Calculated properties

r²SCAN predicts that Fe2B [P-62m] has a net magnetic moment of 1.5 μB per atom. As measured, Fe2B (I4/mcm) has a saturation moment per atom of 1.27 μB (0 K, absolute saturation). r²SCAN predicts that tetragonal Rb<sub>2</sub>LaPd<sub>5</sub>As<sub>2</sub> [I4/mmm] has a formation energy of -0.7 eV per atom. r²SCAN gives hexagonal molybdenum digermanide [P6<sub>2</sub>22] a formation energy of -0.1 eV per atom. r²SCAN gives LaSc2TlN [P4/mmm] a net magnetic moment of 0.0 μB per atom. r2SCAN+rVV10 predicts that the (110) surface of monoclinic Pd<sub>6</sub>B [C2/c] has a surface energy of 2.0 J/m². r2SCAN0 gives Sr7MgPt8F48 [R-3] a calculated band gap of 6.0 eV. HSE06 gives ScMoO3 [P-1] a calculated band gap of 2.7 eV. r²SCAN predicts that Mo3N [Amm2] has a volume of 13 Å³ per atom. r²SCAN gives tetragonal cobalt disilicide [P4/mmm] a density of 5.11 g/cm³, a cohesive energy of 4.93 eV/atom and a states at Fermi level of 0.238 per eV per atom. As measured, CoSi2 (Fm-3m) has a cohesive energy of 341.1 kcal/mol, or 4.931 eV per atom (latent heat of sublimation). As measured, CoSi2 (cubic, Fm-3m) has a density of 5 g/cm³. HSE06 gives hexagonal barium oxide [P6<sub>3</sub>/mmc] a calculated least direct gap of 3.75 eV. In the lab, BaO (NaCl type, Fm-3m) shows a smallest direct gap of 3.98 eV (single crystal, 2 K, direct gap at X point). HSE06 predicts that tetragonal Y<sub>2</sub>Pd<sub>2</sub>O<sub>5</sub> [P4<sub>2</sub>/m] has a calculated band gap of 3.0 eV. RPA on RPBE's orbitals, for r2SCAN+rVV10's lowest face predicts that calcium oxide has a surface energy by the RPA of 0.84 J/m².